Formula & Space group & Case & Theory & Remark & Result \\
\hline
YV6Sn6 & P6/mmm, No. 191 & bismuth-on-tin substitution (Bi_Sn) (6-fold site), 1 in 18 & hybrid DFT (HSE06) & - & density of states N(E) averaged over approximately E_F ± 0.4 eV 0.379 states/eV per atom \\
TiMo3S4Se4 & P3m1, No. 156 & neutral vacant sulfur site (Va_S) (site 1 of 4), 36-atom cell & DFT-LDA & - & density of states N(E) averaged over approximately E_F ± 0.4 eV 0.247 states/eV per atom \\
Pd4AuAl & C2/m, No. 12 & neutral hydrogen interstitial defect (H_i), 36-atom cell & DFT-LDA & - & density of states N(E) averaged over approximately E_F ± 0.4 eV 0.509 states/eV per atom \\
Ta3Mo2 & R-3m & - & hybrid DFT (HSE06) & - & density of states N(E) averaged over approximately E_F ± 0.4 eV 0.634 states/eV per atom \\
ScNb2Rh9 & P4/mmm, No. 123 & platinum-on-rhodium substitution (Pt_Rh) (site 4 of 4), 11.1% Pt & DFT-LDA & - & density of states N(E) averaged over approximately E_F ± 0.4 eV 0.712 states/eV per atom \\
TiV4Cr & C2/m & - & hybrid DFT (HSE06) & - & density of states N(E) averaged over approximately E_F ± 0.4 eV 1.084 states/eV per atom \\
La2RuPd & Fm-3m, No. 225 & neutral vacant ruthenium site (Va_Ru), 32-atom cell & WC & - & density of states N(E) averaged over approximately E_F ± 0.4 eV 0.608 states/eV per atom \\
Ti8SiC3 & R-3m & - & DFT-LDA & - & density of states N(E) averaged over approximately E_F ± 0.4 eV 0.737 states/eV per atom \\
ScFeZn4 & F-43m & neutral Zn-on-Fe antisite, 24-atom cell & hybrid DFT (HSE06) & - & density of states N(E) averaged over approximately E_F ± 0.4 eV 0.351 states/eV per atom; spin polarisation in the vicinity of the Fermi level 4.00 %; total magnetic moment per cell 4.16 μ_B; largest atomic spin magnetic moment 2.845 μ_B \\
PdAl2 & Fm-3m, No. 225 & - & HSEsol & - & density of states N(E) averaged over approximately E_F ± 0.4 eV 0.324 states/eV per atom \\
As8Te3 & C2/m, No. 12 & neutral vacant arsenic site (Va_As) (site 4 of 4), 33-atom cell & DFT-LDA & doubtful: the average over energy may be far from the value at the Fermi level itself, and can even change the other way & density of states N(E) averaged over approximately E_F ± 0.4 eV 0.291 states/eV per atom \\
ZrTiSi4 & P-1 & - & WC & - & density of states N(E) averaged over approximately E_F ± 0.4 eV 0.297 states/eV per atom \\
W4C3 & I4/mmm, No. 139 & neutral vacant tungsten site (Va_W) (4-fold site), 35-atom cell & hybrid DFT (HSE06) & - & density of states N(E) averaged over approximately E_F ± 0.4 eV 0.320 states/eV per atom \\
V6IrGa & Pm-3, No. 200 & - & hybrid DFT (HSE06) & - & density of states N(E) averaged over approximately E_F ± 0.4 eV 0.643 states/eV per atom \\
Ru7Rh2Ni & P3m1, No. 156 & cobalt-on-ruthenium substitution (Co_Ru) (site 5 of 7), 14.3% Co & optB86b-vdW & - & density of states N(E) averaged over approximately E_F ± 0.4 eV 1.111 states/eV per atom; spin polarisation in the vicinity of the Fermi level -1.87 %; total magnetic moment per cell 1.812 μ_B; largest atomic spin magnetic moment 1.392 μ_B \\
WPd2Au2 & Cm, No. 8 & - & rSCAN & - & density of states N(E) averaged over approximately E_F ± 0.4 eV 0.587 states/eV per atom \\
IrRh2Zn & I4/mmm, No. 139 & nickel-on-iridium substitution (Ni_Ir), 1 in 8 & TM & - & density of states N(E) averaged over approximately E_F ± 0.4 eV 0.853 states/eV per atom \\
Sc4RhPd2In & R-3m, No. 166 & - & optB88-vdW & - & density of states N(E) averaged over approximately E_F ± 0.4 eV 0.688 states/eV per atom \\
FePt4PdP & P4/mmm, No. 123 & - & GAM & not the ground state & density of states N(E) averaged over approximately E_F ± 0.4 eV 0.623 states/eV per atom; spin polarisation in the vicinity of the Fermi level -61.16 %; largest atomic spin magnetic moment 3.528 μ_B \\
rock-salt ZrN & Fm-3m, No. 225 & ruthenium-on-zirconium substitution (Ru_Zr), 12.5% Ru & mBEEF & - & density of states N(E) averaged over approximately E_F ± 0.4 eV 0.335 states/eV per atom \\
TiVInC & P-3m1, No. 164 & - & DFT-LDA & - & density of states N(E) averaged over approximately E_F ± 0.4 eV 0.547 states/eV per atom \\
WAl3 & I4/mmm, No. 139 & - & DFT (r2SCAN) & - & density of states N(E) averaged over approximately E_F ± 0.4 eV 0.619 states/eV per atom \\
Ti9Ta2Pd16 & Cm & close pair & DFT (PBEsol) & - & density of states N(E) averaged over approximately E_F ± 0.4 eV 0.780 states/eV per atom; pairwise interaction energy ΔE_int (positive = repulsive) -0.325 eV \\
Hf5Zr3C8 & P3m1, No. 156 & - & hybrid DFT (HSE06) & - & density of states N(E) averaged over approximately E_F ± 0.4 eV 0.157 states/eV per atom \\